Calculations on ordered Ga0.8Al0.2P0.8Sb0.2 (No. 8) with PBEsol yield a mass per unit volume of 4.230 g cm⁻³, a ⟨d_NN⟩ of 2.382 Å, an a-axis lattice constant of 20.50 Å, a b-axis lattice constant of 3.944 Å, a cell parameter along the c axis of 5.563 Å and a β (conventional cell) of 105.7 °. Calculations on YScIn2N4 (R-3m) with PBEsol yield an a-axis lattice constant of 3.331 Å, a cell parameter along the c axis of 31.55 Å, a mass per unit volume of 6.896 g cm⁻³, a ⟨d_NN⟩ of 2.318 Å and a minimum interatomic distance of 2.272 Å. Calculations on a germanium-on-arsenic substitution (site 1 of 2) in ordered GaP0.2As0.8 (No. 8) (on 1 of 12 sublattice sites) with r2SCAN (remark: doubtful) yield an energy of substitution of 1.41 eV. Calculations on a 2D sheet of lead(II) oxide (No. 31) (number of layers: 2) with LDA yield a conduction band minimum below the vacuum level of 2.98 eV.